{"compound": "Ge dangling bond back-bonded to three Ge atoms near the SiO₂/Ge(001) interface", "system": "1.1 Å into the Ge from interface 2, total charge 0, reaction: Ge• + H2O → Ge-OH + H", "method": "HISS", "remark": "one path at one site in one model; the released atom ends up bonded, not free; not checked against measurements", "IS energy referenced to the separated reactants, neutral dangling bond and gas-phase H₂O [eV]": -0.31, "final-state energy on the reaction path, measured from the unreacted neutral dangling bond and isolated H₂O [eV]": 0.82}
{"compound": "a Ge dangling bond (backed by two Ge and one O) near the interface of HfO2 on Ge(001)", "system": "0.4 Å into the Ge from interface 2, the lower (001) face of Ge against HfO2, total charge 0, reaction: Ge• + H2O → Ge-OH + H", "method": "RPBE", "remark": "one path at one site in one model; the start was held apart, and is no minimum; the released atom ends up bonded, not free; may include a change elsewhere in the stack; the path dips below its start; not checked against measurements", "IS energy referenced to the separated reactants, neutral dangling bond and gas-phase H₂O [eV]": 0.73}